DFT (PBEsol) gives the (11-20) surface of CsRbLa2O4 (space group P-6m2) (3.7 Å film) an ionization potential (IP) of 3.0 eV.

LAK predicts that a (010) slab of Bi₂AgS₃Cl (space group P2₁/m) (7.9 Å thick film) has an ionization potential (IP) of 5.4 eV.

HISS gives a two-dimensional structure of tin hafnium fluoride Sn₂HfF₈ an ionization potential (IP) of 7.6 eV.

r2SCAN meta-GGA predicts that a (100) slab of ytterbium magnesium germanide YbMgGe (space group Pnma) (3.6 Å thick film) (remark: doubtful) has an ionization potential (IP) of 2.4 eV.

HSE06 hybrid DFT gives a (100) slab of Ba₂OHI (space group C2/m) (6.1 Å thick film) an ionization potential (IP) of 5.6 eV.

optB88-vdW predicts that a two-dimensional structure of ordered MoS₁.₂Se₀.₈ (space group Cm) (2-layer) has an ionization potential (IP) of 5.5 eV.

HISS predicts that the (001) surface of LaAl3O6 (space group C2/c) (10.9 Å film) has an ionization potential (IP) of 7.5 eV.

HSE12 gives the (110) surface of WTiO4 (space group I41md) (7.1 Å film) an ionization potential (IP) of 4.7 eV.

HISS gives a (010) slab of ordered Hg₀.₅Zn₀.₅Se (space group Cm) (8.3 Å thick film) an ionization potential (IP) of 6.4 eV.

HSE06 hybrid DFT predicts that a (010) slab of ordered Sn₀.₂₅Si₀.₇₅ (space group Imm2) (19.8 Å film with H-terminated surfaces) has an ionization potential (IP) of 4.6 eV.

DFT (PBEsol) predicts that a (010) slab of copper mercury oxide CuHgO₂ (space group C2/m) (9.0 Å thick film) has an ionization potential (IP) of 4.8 eV.

HSE06 hybrid DFT gives a (010) slab of ordered PbS₀.₂₅Se₀.₇₅ (space group C2/m) (6.4 Å thick film) an ionization potential (IP) of 4.7 eV.